Computed values

crystal & space group & system & method & remark & result \\
\hline
gas-phase reaction SnH3(vinyl) → SnH3 + vinyl & - & - & r2SCAN-D4//PBE0-D3(BJ) & not checked against measurements & bond dissociation enthalpy at 298 K 287.9 kJ mol⁻¹ \\
SiO$_2$ on Si$_{0.5}$Ge$_{0.5}$(001) pseudomorphic to Si & - & O atom (bonded to 2 Si at 1.61 to 1.63 Å with an angle of 167°; 1.6 Å from the defect's centre; 0.4 Å into the amorphous SiO2 from the interface) at a Si dangling bond (backed by one Ge, one O and one Si) (charge 0; spin moment 1 μB; 0.7 Å into the Si0.5Ge0.5 from the interface) in a stack & HSE06 ΔSCF & atoms' shifts narrowly missed their lab check; one small model of the interface; the alloy is an ordered stand-in; the mean of any spin-split line & defect-induced shift in the O 1s binding energy of the same atom -0.05 eV \\
SnO2 (P42/mnm) with Hf on 2.08% of the Sn sites (5.7×10²⁰ cm⁻³) & - & periodic array of neutral dopants, at the undoped r2SCAN lattice, no spin-orbit coupling & TASK on r2SCAN geometries & not checked against measurements & electron–dopant coupling strength (RMS matrix element × cell volume, Δk = 0.57 Å⁻¹, 1.07 eV from the CB edge) 65 eV Å³ \\
2H-WS2 & P63/mmc & Cl on S's site next to N on S's site, 2H polytype, at the measured lattice, charge 0, C3v symmetry, local vibrational mode: the highest of 3, 2-fold degenerate & r2SCAN meta-GGA & - & harmonic vibrational frequency 628 cm-1; harmonic mode frequency computed with fewer finite displacements for comparison across exchange-correlation functionals 631 cm-1; ν̃_harm (¹⁴N → ¹⁵N at the defect's N) 608 cm-1 \\
amorphous ternary oxide containing indium and zinc in a mole ratio of 1 to 2 & - & O atom (neighbours Zn at 1.92 Å (which has 4 O), Zn at 1.94 Å (3 O), Zn at 2.05 Å (4 O), In at 2.14 Å (6 O); 2.52 Å from the defect) at an O vacancy (charge 0; the missing O was bonded to 2 In and 2 Zn; nearest metals Zn at 1.7 Å, In at 1.8 Å, In at 2.1 Å, Zn at 2.9 Å and Zn at 3.5 Å) & LAK on r2SCAN geometries & such values missed their lab check; a learned potential made the glass; it may ionize in a larger cell & ¹⁷O QCC (C_Q) -2.04 MHz; asymmetry η$_Q$ of the quadrupole coupling tensor 0.79 \\
wurtzite ZnO doped with 25% Mg on the cation sites, with the dopants aligned in continuous columns along the c axis & - & relaxed lattice, Zn$_{36}$Mg$_{12}$O$_{48}$ simulation cell & HSE06 hybrid DFT & not checked against measurements & k_t² 9.6 % \\
gas-phase reaction [Al(SiH3)3]2 → 2 Al(SiH3)3 & - & - & a collision-limit estimate on CCSD(T)//PBE0-D3(BJ) & not checked against measurements; at the collision or kT/h limit & upper-bound log10 k(p→∞) at 400 °C, with k in s⁻¹ 13.1 \\
PdLa & Cmcm & monocrystalline with (100) top facet, current flow in the plane of that facet and normal to [001], zero surface specularity & r2SCAN + a Boltzmann size-effect model & not checked against measurements; its bulk resistivity comes from a calculation that missed its lab check & 295 K resistivity of a square nanowire, 5 nm × 5 nm cross-section 69.2 μΩ cm; 295 K resistivity of a square nanowire, 10 nm × 10 nm cross-section 48.5 μΩ cm; 295 K resistivity of a square nanowire, 20 nm × 20 nm cross-section 38.8 μΩ cm \\